rev-vdW-DF2//r2SCAN+rVV10 gives ZnMe2 adsorbed on α-cristobalite SiO2(101) with 2.4 OSiMe3 and 2.4 OH per nm² (coverage 0.61 per nm², intact) (remark: not checked against measurements; distant slab atoms move, so it may depend on the cell's size; one of several forms of this termination) an adsorption energy E_ads (negative = exothermic) of -0.47 eV.